DFT results

r²SCAN predicts that YSc3P4 [Cmmm] has a nearest neighbours (Sc–P) of 2.65 Å and a nearest neighbours (Y–P) of 2.76 Å.